compound; symmetry; case; functional; result
Mg2Co3AlS8; R-3m, No. 166; -; HSE06 hybrid DFT; theoretical band gap 2.0 eV
InGa2Te3; C2/m, No. 12; (20-1) facet; r2SCAN+rVV10; E_surf 0.3 J/m^2